DFT results

Q: What does r²SCAN give for NaBa4Ru3O12 [#186]?
A: The Na phonon band center is 268 cm-1, the Ba phonon band center is 93 cm-1, the Ru phonon band center is 254 cm-1 and the O phonon band center is 394 cm-1.